Computed values

* N dangling bond with two Si neighbours close to the nitrided-SiO2/Si0.75Ge0.25(110) interface, Si0.75Ge0.25 being strained to Si, 0.3 Å into the amorphous SiO2 from interface 2, total charge 0, reaction: N-H + H′2 → N-H′ + HH′: RPBE (remark: one path at one site in one model; the same calculation in HSE06 missed its lab check) ETS − EIS 3.20 eV, activation energy of the reverse reaction 3.19 eV, reaction energy 0.00 eV
* a-InGaO (In:Ga = 1:2), O atom (neighbours Ga at 1.84 Å (which has 4 O), In at 2.10 Å (6 O), In at 2.16 Å (5 O); 2.51 Å from the defect) at interstitial H (charge -1; as H on metal; nearest metals In at 1.8 Å, In at 1.9 Å, Ga at 2.6 Å, Ga at 3.0 Å and Ga at 3.1 Å): LAK ΔSCF on r2SCAN geometries (remark: not checked against measurements; a learned potential made the glass; usually not the lowest form at this charge; includes a lasting rearrangement of the glass; without the cell's charged background, about 0.2 eV higher per unit of positive charge) O 1s XPS binding energy shift vs. the mean over O atoms in the defect-free film -0.31 eV
* bare Ge(100), with buckled dimers (p(2×2)), N atom (bonded to 2 C and Zr) of intact adsorbed ZrCp(NMe2)3, coverage 0.78 per nm²: HSE06 ΔSCF on r2SCAN+rVV10 geometries (remark: its lab check passed, but had no case like this; less sure, as electrons probably drifted into a level that the hole pulls down) binding energy Eb of the nitrogen 1s level with respect to the vacuum level of the surface without adsorbates (calibrated to one measured line) 404.05 eV
* clean Ge(001)-(2×1) apart from the reaction site, reaction I* + H* → HI(g) (recombinative desorption) at neighbouring atoms of two dimers in one row (Ge-I and Sn-H), 2.56 nm² cell: RPBE//r2SCAN+rVV10 (remark: not checked against measurements) E_rxn to fully separated products 0.95 eV
* amorphous HfO2 with a surface OH density of 6.7 nm⁻², surface O atom (bonded to Hf, and to W of the adsorbate; 0.1 Å above the adsorbate-free surface's top heavy atom) beside reacted WCl6 (split into Cl5W (on Hf and O) and Cl (on Hf)), coverage 0.84 per nm²: PBEsol ΔSCF on r2SCAN+rVV10 geometries (remark: its lab check passed, but had no case like this; one small patch, and a learned potential made the glass; other products may be lower; less sure, as electrons probably drifted into a level that the hole pulls down) binding energy Eb of the oxygen 1s level with respect to the vacuum level of the surface without adsorbates (calibrated to one measured line) 536.33 eV, binding energy offset of the oxygen 1s photoemission peak from the substrate's own peak 1.82 eV
* 1T-HfS2-monolayer-supported Sn2 cluster, lowest form found, unreacted with the surface: DFT (PBEsol) (remark: the same calculation in r2SCAN+rVV10 missed its lab check; the program warned about an electronic state) energy released per atom on forming the adsorbed cluster from free gas-phase atoms (positive if exothermic) 2.56 eV
* amorphous In-Ga-Zn-O (In:Ga:Zn = 3:1:1), In atom (bonded to 6 O; 3.57 Å from the defect) at an O vacancy holding one H (charge +1; as H on metal; the missing O was bonded to 2 In, 1 Ga and 1 Zn; nearest metals Ga at 1.7 Å, In at 2.2 Å, In at 2.3 Å, Zn at 2.7 Å and Ga at 3.2 Å): HSE06 on r2SCAN geometries (remark: such values missed their lab check, which had only other elements; a learned potential made the glass; includes a lasting rearrangement of the glass; the sign means little, as η is near 1) nuclear quadrupole interaction constant C_Q(¹¹⁵In) -304 MHz
* a-InGaO (In:Ga = 1:5), O atom (bonded to 1 In and 2 Ga; 3.62 Å from the defect) at interstitial H (charge -1; as a hydroxyl; nearest metals Ga at 2.4 Å, Ga at 2.6 Å, Ga at 2.7 Å, Ga at 2.7 Å and Ga at 2.8 Å): DFT (r2SCAN) (remark: not checked against measurements; a learned potential made the glass; metals trap two of the electrons, and in HSE06 such forms are almost never as stable as charge +1; without the cell's charged background, about 0.2 eV higher per unit of positive charge; with the core hole its sign may differ) initial-state oxygen 1s core-electron binding energy minus its mean value in the film without defects 0.12 eV, ΔEB(O 1s, initial state) with respect to the same site in the defect-free cell 0.13 eV
* Si2H6 on F-precovered Rh(111) (9.9 F/nm²), 1.01 nm² cell: RPBE//rev-vdW-DF2 (remark: the same calculation in rev-vdW-DF2 missed its lab check on clean surfaces; it may split as it lands) E_ads (negative if bound) -0.48 eV
* inward boron diffusion at PtSi(011) (Si-terminated), axes b < a < c, 1.3 B atoms/nm², from its most stable site up to 2.37 Å deep to that 2.37 to 4.73 Å deep: BEEF-vdW on rescaled rev-vdW-DF2 geometries (remark: not checked against measurements; a host atom moved far off its site) overall energy barrier without zero-point correction 1.35 eV
* Mo(N(CH3)2)4* → Mo(N(CH3)2)3* + N(CH3)2* on H-precovered Mo(321) (10.8 H nm⁻²), 1.67 nm² cell: harmonic transition-state theory on RPBE//rev-vdW-DF2 (remark: may be too fast, as any rise to the separated fragments isn't counted; the reactant is unbound in this method, so this means little) log10 of the forward rate constant in s⁻¹ at 200 °C 9.4, log10 of the forward rate constant in s⁻¹ at 300 °C 9.9, log10 of the forward rate constant in s⁻¹ at 400 °C 10.3
* bare WZ ZnO (10-10) surface, etch step *OH + *OH → *O + H2O(g) (H2O forming from OH and a neighbouring OH; once the site has reacted with 2 HF), 1.34 nm² cell: r2SCAN+rVV10 outward dipole moment of the cell at the TS relative to the unreacted surface -0.14 e Å, highest occupied energy level of the slab relative to vacuum after the reaction step and removal of any gaseous product -5.97 eV, slab LUMO energy vs. vacuum after reaction, with any gas-phase product removed -4.74 eV, change in outward dipole moment per cell after the reaction step and removal of any gaseous product, relative to the surface before the step 0.18 e Å